Simulation summary

[r²SCAN] CeAuGe in P63mc: V_zz at the Au nucleus = 40.1 ×10²¹ V/m², asymmetry parameter η of the Au EFG tensor = 0.00, Au quadrupolar coupling constant C_Q (absolute value) = 530 MHz, maximum gold nuclear quadrupole resonance (NQR) frequency = 265 MHz
[r²SCAN] monoclinic Sr2Ir2Zn3 in No. 12: V_zz at the Ir nucleus = 25.1 ×10²¹ V/m², asymmetry parameter η of the Ir EFG tensor = 0.56
[r²SCAN] hexagonal AuHf4N2S in No. 187: V_zz at the Au nucleus = -52.4 ×10²¹ V/m², asymmetry parameter η of the Au EFG tensor = 0.00, Au quadrupolar coupling constant C_Q (absolute value) = 693 MHz, maximum gold nuclear quadrupole resonance (NQR) frequency = 347 MHz
[r²SCAN] orthorhombic RaHgF5 in No. 71: V_zz at the Hg nucleus = -3.90 ×10²¹ V/m², asymmetry parameter η of the Hg EFG tensor = 0.93, Hg quadrupolar coupling constant C_Q (absolute value) = 36.5 MHz, maximum mercury nuclear quadrupole resonance (NQR) frequency = 20.7 MHz
[r²SCAN] rhombohedral PdAuS2 in No. 166: V_zz at the Au nucleus = -44.4 ×10²¹ V/m², asymmetry parameter η of the Au EFG tensor = 0.00, Au quadrupolar coupling constant C_Q (absolute value) = 587 MHz, maximum gold nuclear quadrupole resonance (NQR) frequency = 294 MHz
[r²SCAN] tetragonal CoRhPt2 in No. 99: V_zz at the Rh nucleus = 0.17 ×10²¹ V/m²
[r²SCAN] orthorhombic TaCoNiPt in No. 47: V_zz at the Pt nucleus = 5.12 ×10²¹ V/m², asymmetry parameter η of the Pt EFG tensor = 0.12
[r²SCAN+rVV10] orthorhombic Tl2CuHgCl5 in No. 36: V_zz at the Hg nucleus = 7.10 ×10²¹ V/m², asymmetry parameter η of the Hg EFG tensor = 0.96, Hg quadrupolar coupling constant C_Q (absolute value) = 66.4 MHz, maximum mercury nuclear quadrupole resonance (NQR) frequency = 38.0 MHz
[r²SCAN] orthorhombic Pd2IrS2 in No. 72: V_zz at the Ir nucleus = 9.02 ×10²¹ V/m², asymmetry parameter η of the Ir EFG tensor = 0.15, Ir quadrupolar coupling constant C_Q (absolute value) = 178 MHz, maximum iridium nuclear quadrupole resonance (NQR) frequency = 89.3 MHz
[r²SCAN] rhombohedral AgAuZn6 in No. 148: V_zz at the Au nucleus = 15.1 ×10²¹ V/m², asymmetry parameter η of the Au EFG tensor = 0.01, Au quadrupolar coupling constant C_Q (absolute value) = 200 MHz, maximum gold nuclear quadrupole resonance (NQR) frequency = 100 MHz
[r²SCAN] tetragonal CaIrPtGa2 in No. 129: V_zz at the Ir nucleus = 26.9 ×10²¹ V/m², asymmetry parameter η of the Ir EFG tensor = 0.00, Ir quadrupolar coupling constant C_Q (absolute value) = 531 MHz, maximum iridium nuclear quadrupole resonance (NQR) frequency = 266 MHz, V_zz at the Pt nucleus = -7.95 ×10²¹ V/m², asymmetry parameter η of the Pt EFG tensor = 0.00
[r²SCAN] orthorhombic MgAg3Au in No. 63: V_zz at the Au nucleus = -11.5 ×10²¹ V/m², asymmetry parameter η of the Au EFG tensor = 0.04